DFT results

4H-SiC, Co substituting for Si, on the 2b site with 4 C neighbours at a mean 1.89 Å by r2SCAN with HSE06 band edges (remark: such peaks were too low in GaN; this method missed its lab check on levels) => emission peak if radiative (hole capture at charge -1) 1.44 eV